Computed values

Formula	Space group	Theory	Average Bader volume of Pt [Å^3]	Average Bader volume of In [Å^3]
Pt5In	Cmmm, orthorhombic	DFT-r2SCAN	16.6	12.5